Co2Ge3 (space group C2/c) | r2SCAN | Drude plasma energy ħΩ_p: 1.66 eV | rms Fermi velocity ⟨v_F²⟩^(1/2): 2.14 ×10⁵ m/s | ρ·λ: 44.2 ×10⁻¹⁶ Ω m² | minimum plasma energy ħω_p: 1.47 eV | max. plasma freq.: 1.79 eV | best-axis ρλ: 39.9 ×10⁻¹⁶ Ω m²